P63/mmc Ti2AlC(0001) on P63/mmc C(0001); r2SCAN+rVV10; work of separation W_sep: 2.36 J/m^2; shortest distance across the interface: 2.20 Å; ΔΦ (film relative to the substrate): 0.513 eV